Calculated properties

We ran RPBE on r2SCAN+rVV10 geometries on the short-circuited W(110)/Pca2_1-Hf$_{0.5}$Zr$_{0.5}$O$_2$(001)/W(110) heterostructure (8 cation planes thick, ordered alloy, bcc W strained to fit the film, abrupt single-domain model, polarization counted from cubic fluorite, with Nb in place of all the outermost cations and 1/2 O added for each outermost cation at its top interface) (remark: not checked against measurements) and found that its difference between the polarities in the two interfaces' mean electron barrier (polarized up minus down) is -0.26 eV and its energy difference between the polarities (polarized up minus down) is -0.45 J/m².